DFT results

When C on Ge's site in diamond-cubic Ge in Fd-3m (at the measured lattice, charge 0, Td symmetry) is calculated with DFT-PBEsol, the average C–Ge bond length (4 bonds of the defect C, 64-site supercell, single k-point) is 2.099 Å.